With rev-vdW-DF2, we obtain for ordered Hf0.75Zr0.25S2 (R-3m, #166) a ΔH_mix relative to HfS2 (R-3m) and ZrS2 (R-3m) of 0.591 meV per atom.